formula; symmetry; method; result
NiPd3As2; Ibam; DFT-r2SCAN; ρλ along the worst axis 14.0 ×10⁻¹⁶ Ω m²
Ni14IrPt; #38; DFT-r2SCAN; "ρλ along the worst axis 11.6 ×10⁻¹⁶ Ω m²; transport spin polarisation 37 %"
RhZn3; #139; DFT-r2SCAN; ρλ along the worst axis 12.0 ×10⁻¹⁶ Ω m²
Tb5Ru19P12; #189; DFT-r2SCAN; ρλ along the worst axis 69.5 ×10⁻¹⁶ Ω m²
YScNi2; #38; DFT-r2SCAN; ρλ along the worst axis 22.5 ×10⁻¹⁶ Ω m²
ScCu2Zn4; #139; DFT-r2SCAN; ρλ along the worst axis 13.5 ×10⁻¹⁶ Ω m²
NaNp2F8; #12; r²SCAN+U; "ρλ along the worst axis 476 ×10⁻¹⁶ Ω m²; transport spin polarisation 100 %"
Sr2NiIr3Ge4; #115; DFT-r2SCAN; "ρλ along the worst axis 54.8 ×10⁻¹⁶ Ω m²; transport spin polarisation 8 %"
Ca2MgSn8; #123; DFT-r2SCAN; ρλ along the worst axis 15.4 ×10⁻¹⁶ Ω m²
La2Au2Sn; #71; DFT-r2SCAN; ρλ along the worst axis 20.6 ×10⁻¹⁶ Ω m²
AgSn2Sb3; #9; r²SCAN+rVV10; ρλ along the worst axis 456 ×10⁻¹⁶ Ω m²
NiIr2Ge4; #12; DFT-r2SCAN; ρλ along the worst axis 34.9 ×10⁻¹⁶ Ω m²
NiCu5Zn2; #55; DFT-r2SCAN; ρλ along the worst axis 11.3 ×10⁻¹⁶ Ω m²
Pt5ZnGe; #123; DFT-r2SCAN; ρλ along the worst axis 11.9 ×10⁻¹⁶ Ω m²
FeRhIr2; P4/mmm; DFT-r2SCAN; ρλ along the worst axis 11.2 ×10⁻¹⁶ Ω m²
CrV3Se8; #166; r²SCAN+rVV10; "ρλ along the worst axis 137 ×10⁻¹⁶ Ω m²; transport spin polarisation -44 %"
Mg6RhIn; R-3m; DFT-r2SCAN; ρλ along the worst axis 16.5 ×10⁻¹⁶ Ω m²
V3Rh3Ir2; Immm; DFT-r2SCAN; "ρλ along the worst axis 17.8 ×10⁻¹⁶ Ω m²; transport spin polarisation 3 %"
ZrWAl; #74; DFT-r2SCAN; ρλ along the worst axis 13.2 ×10⁻¹⁶ Ω m²
YPd2Ga3; #191; DFT-r2SCAN; ρλ along the worst axis 13.3 ×10⁻¹⁶ Ω m²
AgTa2S4; P-3m1; r²SCAN+rVV10; ρλ along the worst axis 791 ×10⁻¹⁶ Ω m²
TiTaMoGa; #99; DFT-r2SCAN; ρλ along the worst axis 24.1 ×10⁻¹⁶ Ω m²
double perovskite Sr2YIrO6; #14; DFT-r2SCAN; "ρλ along the worst axis 50.3 ×10⁻¹⁶ Ω m²; transport spin polarisation -100 %"
Zr2ZnAl3; #194; DFT-r2SCAN; "ρλ along the worst axis 26.2 ×10⁻¹⁶ Ω m²; transport spin polarisation -11 %"